DFT results

At the r2SCAN+rVV10//rev-vdW-DF2 level, the surface reaction cyclo[CH₂CHCHCHCHCHCHCH](ads) → cyclo[CCHCH₂CHCHCHCHCH](ads) + H(ads) on Cu(111) (remark: not checked against measurements) shows a reaction energy (each species adsorbed separately) of 0.73 eV. At the rev-vdW-DF2//r2SCAN+rVV10 level, the reaction O-H* + Ru(EtCp)2 → O-Ru(EtCp)* + EtCpH (Ru(EtCp)2 = bis(ethylcyclopentadienyl)ruthenium) at a full inhibitor layer of acetylacetone (enol) (bound by Hacac + OH* → C5H7O2* + H2O; 3.3 per nm²), less one molecule per cell, on amorphous HfO₂ with 6.7×10¹⁴ OH/cm² (surface cell area 1.19 nm²) (remark: not checked against measurements; one patch of a glass that a learned potential made) shows a reaction energy (from the separated reactants to the adsorbed products) of 1.89 eV. At the RPBE//rev-vdW-DF2 level, Al(CH₃)ClI(ads) → Al(CH₃)Cl(ads) + I(ads) on Al-terminated Al₃Ta(110) (remark: this method puts whole depositions too far uphill) shows a reaction energy (each species adsorbed separately) of 0.18 eV. At the rev-vdW-DF2//r2SCAN+rVV10 level, the reaction BH3(g) → BH2* + H* (dissociative adsorption) at facing atoms of two dimer rows (bare Si and bare Si) on clean Si(001)-2×1 (2.36 nm² cell) (remark: not checked against measurements; the path was followed in a higher electronic state) shows a reaction energy (from the separated reactants to the product) of -2.18 eV. At the r2SCAN+rVV10//rev-vdW-DF2 level, the reaction SiH4* + Cl* → SiH3* + HCl* on Co/Si-terminated CoSi(100) precovered with 8.5 Cl per nm² (1.17 nm² cell) (remark: not checked against measurements; the surface itself rearranges; the layer rearranges into a higher form than its reference, and a lower one may exist; the slab's lower magnetic state isn't used) shows a reaction energy (each species adsorbed separately) of -0.39 eV. At the RPBE//rev-vdW-DF2 level, the reaction CH2C(O)CCO* + O* → CHC(O)CCO* + OH* on Ir(211) (remark: not checked against measurements) shows a reaction energy (each species adsorbed separately) of 0.06 eV. At the r2SCAN+rVV10 level, the reaction O-[C6H11]* + MoCl5 → O-MoCl4* + [C6H11]Cl at a full inhibitor layer of 3-hexyne (bound by hexyne + H* → C6H11*; 2.7 per nm²), less one molecule per cell, on a-MoO₃ surface (4.1 OH nm⁻²) representing the native oxide of molybdenum (surface cell area 1.46 nm²) (remark: not checked against measurements; a structure isn't fully relaxed; one patch of a glass that a learned potential made) shows a reaction energy (from the separated reactants to the adsorbed products) of 0.14 eV. According to r2SCAN+rVV10//rev-vdW-DF2, the reaction of adsorbed cyclo[CH(O)CH₂CH₂CHCHCH] with adsorbed O to adsorbed cyclo[CH(O)CH₂CHCHCHCH] and OH on Mo(110) (remark: not checked against measurements) has a reaction energy (each species adsorbed separately) of 0.49 eV. According to RPBE//rev-vdW-DF2, cyclo[C(CH₂CH₃)(SiCl₂)CHCHCHCH]* → EtCp* + SiCl₂* on Si-terminated NiSi₂(111) (remark: not checked against measurements) has a reaction energy (each species adsorbed separately) of -0.29 eV. According to PBE0-D3(BJ) on r2SCAN+rVV10 geometries, the reaction Si-O + NH3 → Si-NH2 + H-O of one molecule with one Si-O bond in amorphous Si2N2O (at one 1.61 Å bond picked as typical, with the attacked Si bonded to 3 O and 1 N, and the leaving O to 2 Si at an angle of 122° to the bond) (remark: the same calculation in r2SCAN+rVV10 missed its lab check on reaction energies; a learned potential made the glass; other bonds change too; the attacked bond doesn't fully break) has a reaction energy (from the free gas and the empty glass, negative if favourable) of 1.81 eV. According to HSE06-D3(BJ)//r2SCAN+rVV10 with a ωB97M-V cluster correction, the reaction O-H* + CoCp2 → O-Co(C5H5)* + CpH (CoCp2 = bis(cyclopentadienyl)cobalt) on amorphous SiO₂ with 4.1×10¹⁴ OH/cm² (surface cell area 1.45 nm²) (remark: not checked against measurements; one patch of a glass that a learned potential made; other bonds change too; the slab has a lower form) has a reaction energy (from the separated reactants to the adsorbed products) of -0.58 eV. According to RPBE//rev-vdW-DF2, the surface reaction cyclo[C(CH₂CH₃)(SiH)CHCHCHCH](ads) → EtCp(ads) + SiH(ads) on Ru/Si-terminated RuSi(110) (CsCl structure) (remark: not checked against measurements) has a reaction energy (each species adsorbed separately) of 0.40 eV. At the r2SCAN+rVV10 level, the reaction O-H* + Ru(dmbd)(CO)3 → O-Ru(CO)3(dmbd·H)* (Ru(dmbd)(CO)3 = tricarbonyl(2,3-dimethylbutadiene)ruthenium) on wurtzite CoO(0001) with 5.7 bridging OH per nm² (a model of cobalt's native oxide) (1.40 nm² cell) (remark: not checked against measurements) shows a reaction energy (from the separated reactants to the adsorbed products, with the surface annealed) of -0.77 eV. According to RPBE//rev-vdW-DF2, the reaction CN* → C* + N* on Si-terminated MnP-type RhSi(011) (axes b < a < c) (remark: not checked against measurements) has a reaction energy (each species adsorbed separately) of 2.25 eV. According to optB88-vdW//r2SCAN+rVV10, the reaction [C4H12NSi]* + Ru(tmm)(CO)3 → [C4H12NSi]Ru(tmm)(CO)2* + CO (Ru(tmm)(CO)3 = tricarbonyl(trimethylenemethane)ruthenium) at a full inhibitor layer of bis(dimethylamino)dimethylsilane (bound by SiMe2(NMe2)2 + H* → SiC4H12N* + C2H7N; 1.9 per nm²), less one molecule per cell, on non-crystalline RuO₂ skin on Ru(0001) carrying 3.8 OH groups per nm² (native oxide of ruthenium, modelled) (surface cell area 1.57 nm²) (remark: not checked against measurements; its electronic state is in doubt; one patch of a glass that a learned potential made; the separated products may be too high) has a reaction energy (from the separated reactants to the separated products) of 0.94 eV. According to optB88-vdW//rev-vdW-DF2, Zn(C₂H₅)(hfac)(a) → Zn(C₂H₅)(a) + hfac(a) on the rhodium (111) surface (hfac: hexafluoroacetylacetonate) (remark: this method puts whole depositions too far uphill) has a reaction energy (each species adsorbed separately) of 0.14 eV. According to r2SCAN+rVV10//rev-vdW-DF2, the elementary step CH₃NH₂* → CH₂NH₂* + H* on the Si-terminated (011) surface of PtSi (axes b < a < c) (remark: not checked against measurements) has a reaction energy (each species adsorbed separately) of -0.12 eV. At the rev-vdW-DF2 level, CHCHO* → C₂H₂* + O* on Ru(0001) (remark: not checked against measurements) shows a reaction energy (each species adsorbed separately) of -1.12 eV. At the rev-vdW-DF2 level, the loss of one H atom from adsorbed CCHCHCHC to the Al/Ir-terminated IrAl(110) surface, leaving CCHCHCC* and H* (remark: not checked against measurements) shows a reaction energy (each species adsorbed separately) of 0.66 eV. According to optB88-vdW//rev-vdW-DF2, surface decomposition of WO₂Cl₂* to WO₂Cl* + Cl* on the Si termination of tetragonal-phase WSi₂(112) (remark: this method puts whole depositions too far uphill) has a reaction energy (each species adsorbed separately) of -0.77 eV. At the rev-vdW-DF2 level, the reaction MoO2(NH)Cl2* → MoO2Cl2* + NH* on Mo/N-terminated β-Mo2N(001) (remark: this method puts whole depositions too far uphill) shows a reaction energy (each species adsorbed separately) of -1.49 eV. At the r2SCAN+rVV10 level, the reaction SiMe2(NMe2)2 → C6H17N2Si* + H* (by C-H scission, on the surface's metal atoms; SiMe2(NMe2)2 = bis(dimethylamino)dimethylsilane) on bare TiN(100) surface (surface cell area 1.16 nm²) (remark: not checked against measurements) shows a reaction energy (from the separated reactants to the adsorbed products) of -1.25 eV. According to r2SCAN+rVV10, the reaction O-H* + Zr(NMe2)4 → O-Zr(NMe2)3* + HNMe2 (Zr(NMe2)4 = tetrakis(dimethylamido)zirconium) at a full inhibitor layer of acetic acid (bound by AcOH + OH* → C2H3O2* + H2O; 4.5 per nm²), less one molecule per cell, on hydroxylated monoclinic ZrO2(-111), with 4.5 bridging OH per nm² (1.33 nm² cell) (remark: not checked against measurements) has a reaction energy (from the separated reactants to the adsorbed products) of -1.71 eV and a reaction energy (from the separated reactants to the separated products) of -1.95 eV. At the r2SCAN on r2SCAN+rVV10 geometries level, the reaction B-N + H2O → B-OH + H-N of one molecule with one B-N bond in amorphous SiBCN with 8% H (modelled as Si28B24N54C8H10) (at one 1.51 Å bond picked as typical, with the attacked B bonded to 2 N and 1 C, and the leaving N to 1 B and 2 Si at angles of 124° and 140° to the bond) (remark: the same calculation in r2SCAN+rVV10 missed its lab check on reaction energies; the glass is a bond-switching model; this glass's gap and easiest reactions may be those of defects) shows a reaction energy (from the free gas and the empty glass, negative if favourable) of -0.38 eV. According to optB88-vdW//rev-vdW-DF2, the reaction Ta(NH2)F* → Ta(NH2)* + F* on N-terminated ε-TaN(10-11) (remark: this method puts whole depositions too far uphill) has a reaction energy (each species adsorbed separately) of 0.36 eV. According to optB88-vdW//rev-vdW-DF2, Al(CH₃CH(CH₃)O)* → Al* + CH₃CH(CH₃)O* on Al-terminated Al₃Ti(110) (remark: this method puts whole depositions too far uphill) has a reaction energy (each species adsorbed separately) of -0.09 eV. At the rev-vdW-DF2//r2SCAN+rVV10 level, the reaction N-H* + MoCl5 → N-MoCl4* + HCl at a full inhibitor layer of trichloro(propyl)silane (bound by Si(nPr)Cl3 + H* → SiC3H7Cl2* + HCl; 2.6 per nm²) on amorphous Si3N4 with 4.3 NH2 and 4.3 NH per nm² (1.16 nm² cell) (remark: not checked against measurements; its edge-sharing tetrahedra may be unusually reactive; one patch of a glass that a learned potential made; the slab has a lower form) shows a reaction energy (from the separated reactants to the adsorbed products) of 1.22 eV and a reaction energy (from the separated reactants to the separated products) of 0.77 eV. At the RPBE//rev-vdW-DF2 level, the elementary step CH₃N* → CH₂N* + H* on the Si-terminated (210) surface of TiSi (cell with b < c < a) (remark: not checked against measurements) shows a reaction energy (each species adsorbed separately) of 0.72 eV. According to r2SCAN+rVV10//rev-vdW-DF2, the reaction WF3* → WF2* + F* on W(110) (remark: this method puts whole depositions too far uphill) has a reaction energy (each species adsorbed separately) of -0.02 eV. At the RPBE//rev-vdW-DF2 level, CH₃CO* → CH₃* + CO* on Ni-terminated δ-Ni₂Si(100) (lattice parameters b < a < c) (remark: not checked against measurements) shows a reaction energy (each species adsorbed separately) of -0.51 eV. According to optB88-vdW//rev-vdW-DF2, the elementary step SiCl₃* → SiCl₂* + Cl* over the silicon-terminated (021) facet of C49-phase TiSi₂ (axis convention a < c < b) (remark: not checked against measurements) has a reaction energy (each species adsorbed separately) of -0.50 eV. According to rev-vdW-DF2, the reaction Al(CH3CH(CH2)CH3)2* + Co(tmeda)Cl2* → Al(CH3CH(CH2)CH3)2Cl* + Co(tmeda)Cl* on Al/Co-terminated CoAl(110) (tmeda: tetramethylethylenediamine) (remark: this method puts whole depositions too far uphill) has a reaction energy (each species adsorbed separately) of -0.66 eV.